r2SCAN meta-GGA run on orthorhombic HfSnO4 (space group Pmn21) finished: density = 9.814 g/cc, mean NN distance = 2.098 Å, a-axis lattice constant = 3.355 Å, lattice parameter b = 5.531 Å, c = 6.586 Å, mean distance between the tin site and the 9 closest atoms = 2.349 Å